Calculated properties

## Cd₃HgTe₄ [Pm], neutral antisite cadmium on the mercury sublattice, periodic cell with 32 atoms
PBEsol results
mean radial displacement of the defect's first coordination shell (positive outward): -0.007 Å
greatest distance moved by any host atom: 0.008 Å